ωB97X-D3(BJ) gives the product complex (PC) for the ligand exchange ZrCl4(g) + AlI3(g) → ZrCl3I(g) + AlClI2(g) (spin multiplicity 1) a Al-Cl distance (bond that the reaction forms) of 2.18 Å and a Al-Cl Mayer bond order (bond that the reaction forms) of 0.86.